Sc2 Te3 (C2/m, no. 12) by r2SCAN+rVV10 -> electron effective mass along an axis tilted 4 degrees from [101] 0.33 mₑ, effective mass of electrons along the crystallographic b axis 0.34 mₑ, electron effective mass along an axis tilted 4 degrees from [10−1] 0.55 mₑ
ScAg2Sb (P4/mmm) by r²SCAN -> volume-normalized absorption cross section of a small nanosphere in water (400–700 nm) 16 μm²/μm³, volume-normalized absorption cross section of a small nanosphere in water (700–1350 nm) 5.9 μm²/μm³